## m-HfO₂, copper atom occupying a hafnium lattice site, total magnetic moment 2 μB for q = -1 and 1 μB for q = -2, metastable configuration at q = -2
r2SCAN + one-dimensional multiphonon theory with HSE06 coupling results
remark: the spin is unsure; the host also self-traps holes; from an extrapolated curve; other routes probably dominate; depends on where the coupling is taken; such values missed their lab check badly, and real capture can be far faster
hole capture cross-section σp at 300 K via direct multiphonon emission, defect charge q = -2 before capture: 1.9e-15 cm²